AlSb (space group F-43m, no. 216), Si on Al's site at the Sb core of the 30° Shockley partial, Burgers vector 1/6⟨112⟩, line along ⟨110⟩, glide plane (111), core structure: glide set, with its core atoms paired along the line, one defect per 17.5 Å of line by DFT (r2SCAN) (remark: not checked against measurements; includes the potential of a charged line, which depends on the cell) → core-site defect level (+1/-1) above bulk Ev 0.53 eV
a-SiO2 (4.1 F/nm²), etch step (*O)3SiF + H2O(g) → (*O)2SiF(OH) + *OH (H2O breaking the Si-O back bond), attack on the 1.62 Å bond of the Si with pre-reaction bonds to F (1.56 Å) and O (1.61, 1.62, 1.64 Å), in a cell of 1.45 nm² by r2SCAN+rVV10 (remark: one edge is a state of the slab's back; one patch of a glass that a learned potential made; one site of one small amorphous model; the surface is metastable, as it has a lower form) → E_HOMO (slab, before reaction, vs. vacuum) -8.84 eV, position of the slab's lowest empty level prior to reaction, with the vacuum level set to zero -2.35 eV
H-free a-SiO_xC_y with 9 at.% C (cell composition Si42C10O64), reaction Si-O + HBr → Si-Br + H-O of one molecule with one Si-O bond, at one Si–O–Si linkage of 92°, 1.65 Å breaking bond selected for a low-energy saddle point, target Si bonded to 3 O and 1 C, leaving O to 2 Si by PBE0-D3(BJ) on r2SCAN+rVV10 geometries (remark: the glass is a bond-switching model) → calculated zone-center band gap of the bare supercell before adding the molecule 6.71 eV, calculated Γ–Γ gap of the periodic cell at the reactant-complex geometry 6.35 eV, calculated Γ-point band gap of the product supercell 6.31 eV
zinc-blende GaP (space group F-43m, no. 216), S–S defect pair (S_P–S_P), charge +1, spin 1/2, about C2v symmetry, nucleus: P with 4 Ga at 2.35 to 2.36 Å, 9.7 Å from the atom with the most spin, mean of 4 alike by hybrid DFT (HSE06) (remark: this charge is never the stable one; the isotropic part lacks core polarization) → weakest principal phosphorus-31 hyperfine coupling 6.75 MHz, median-magnitude eigenvalue of A(³¹P) 7.07 MHz, ³¹P principal hyperfine coupling constant (largest in magnitude) 7.45 MHz
monoclinic HfO2, W–vacancy defect pair (W_Hf–V_O), O site type: 4 × Hf at mean 2.20 Å, spin polarization 2 μB at q = 0 and 3 μB at q = -1, metastable minimum used for q = -1 by DFT (r2SCAN) (remark: the host also self-traps holes; such energies were too low in their lab check) → vertical emission energy for radiative hole capture at charge state -1 3.62 eV
F-terminated Ge(110) with one F per top-layer Ge atom, etch step (*Ge)GeF3 + F(g) → *Ge• + GeF4(g) (F• breaking the last Ge-Ge back bond; once the site has reacted with 2 F2), simulation cell with a 1.36 nm² cross-section parallel to the surface by r2SCAN+rVV10 (remark: this method missed its lab check on barriers; no saddle was found; other bonds change too; semilocal DFT tends to lower or remove radicals' barriers) → overall energy barrier, desorption included (largest energy rise from any state to any later state) 0.61 eV
hydroxylated wurtzite ZnO(0001) surface with 5.6 OH per nm² in bridge sites, C atom (bonded to 3 H and Si; one of 2 alike) of intact adsorbed SiMe2(NMe2)2, adsorbate coverage of 0.92 per nm² by r2SCAN ΔSCF on r2SCAN+rVV10 geometries (remark: not checked against measurements; the slab has an unscreened polarization field; a bond of the surface opens) → C 1s XPS chemical shift vs. C bonded to 3 H and one Si in gas-phase BDMADMS -2.64 eV, initial-state contribution to the C 1s core-level shift relative to C bonded to 3 H and Si in gas-phase SiMe2(NMe2)2 -1.51 eV, final-state screening contribution to the C 1s core-level shift vs C bound to 3 H and one Si in gaseous bis(dimethylamino)dimethylsilane -1.13 eV
a-HfO2/a-In3GaZn2O8 stack, O atom (bonded to 2 In at 2.15 to 2.17 Å and 2 Hf at 2.22 to 2.33 Å; 4.5 Å from the defect's centre; 0.8 Å into the amorphous In3GaZn2O8 from the interface) at an O vacancy (charge +2; 0.1 Å into the amorphous HfO2 from the interface) in a stack by PBEsol ΔSCF on HSE06 geometries (remark: atoms' shifts narrowly missed their lab check; one small model of the interface; includes a wider rearrangement of the stack; atoms move off their sites) → O 1s core-level shift with respect to the mean binding energy in the interior of a-In3GaZn2O8 without the defect 0.20 eV, O 1s initial-state shift with respect to the average binding energy in the interior of the amorphous In3GaZn2O8 without the defect 0.30 eV, core-hole relaxation contribution to the O 1s chemical shift vs. the defect-free a-In3GaZn2O8 interior average -0.10 eV